Li-Cd-Al compound Li$_{2}$CdAl (space group No. 216), (331) face
functional: r2SCAN
surface energy: 0.86 J m⁻²

Cs-Ag compound Cs$_{7}$Ag$_{4}$ (space group No. 12), (001) face
functional: PBEsol
surface energy: 0.05 J m⁻²

yttrium bismuth telluride (Y$_{2}$BiTe$_{3}$) (space group No. 115), (110) face
functional: r2SCAN+rVV10
surface energy: 0.56 J m⁻²

AlTi4N3 (space group P63/mmc), (10-12) surface
functional: r2SCAN
surface energy: 2.16 J m⁻²

Mn-Ag compound MnAg$_{3}$ (space group No. 123), (001) face
functional: r2SCAN
surface energy: 1.09 J m⁻²

ZrSi2 (space group Cmcm), (061) surface
functional: r2SCAN
surface energy: 1.51 J m⁻²

ZnGa4Sb4Te (space group P1), (10-2) surface
functional: r2SCAN+rVV10
surface energy: 0.62 J m⁻²

ScIrAl (space group Cmcm), (010) surface
functional: r2SCAN
surface energy: 1.70 J m⁻²

Ag$_{2}$S$_{2}$SeSi (space group No. 36), (010) face
functional: r2SCAN+rVV10
surface energy: 0.40 J m⁻²

hafnium bismuth sulfide (Hf$_{2}$BiS) (space group No. 194), (10-11) face
functional: r2SCAN
surface energy: 0.91 J m⁻²

yttrium indium nitride (YIn$_{11}$N$_{12}$) (space group No. 26), (610) face
functional: r2SCAN+rVV10
surface energy: 1.61 J m⁻²

brookite (O$_{2}$Ti), (021) face
functional: r2SCAN
surface energy: 0.87 J m⁻²
measured: O2Ti (brookite, Pbca): mean surface energy 1 J/m² (calorimetry)

Ta9Ir8AuIn2Sn7 (space group I-4m2), (001) surface
functional: r2SCAN
surface energy: 1.71 J m⁻²

calcite LuBO3 (space group R-3c), (10-17) surface
functional: r2SCAN
surface energy: 1.19 J m⁻²

N$_{4}$OTi$_{4}$ (space group No. 87), (310) face
functional: PBEsol
surface energy: 1.32 J m⁻²

GaGeSe (space group No. 186), (11-22) face
functional: r2SCAN+D4
surface energy: 0.84 J m⁻²